Simulation summary

rhombohedral Pd3S2(10-11) surface (No. 155), film thickness 4.4 Å by DFT (PBEsol) -> surface energy σ 0.73 J/m^2
In3Te (P4/mmm), (110) surface, 13.9 Å film by HSE03 (remark: doubtful: it includes the strain energy of another functional's geometry) -> surface energy σ 0.27 J/m^2
orthorhombic Ta5W(010) surface (No. 65), film thickness 20.8 Å by DFT-LDA (remark: doubtful: it includes the strain energy of another functional's geometry) -> surface energy σ 2.68 J/m^2
tetragonal Au4Si(110) surface (No. 121), film thickness 4.0 Å by DFT (PBEsol) -> surface energy σ 1.01 J/m^2
monoclinic SrLaCuSe3(010) surface (No. 11), film thickness 4.1 Å by r2SCAN meta-GGA -> surface energy σ 0.56 J/m^2
Fe2Pt3 (Fdd2), (100) surface, 9.2 Å film by MEAM (force field) -> surface energy σ 2.18 J/m^2
tetragonal Sc4RhPd3(110) surface (No. 123), film thickness 9.1 Å by DFT-LDA (remark: doubtful: it includes the strain energy of another functional's geometry) -> surface energy σ 1.61 J/m^2
monoclinic In3NAsSb(010) surface (No. 8), film thickness 6.1 Å by r2SCAN meta-GGA -> surface energy σ 0.54 J/m^2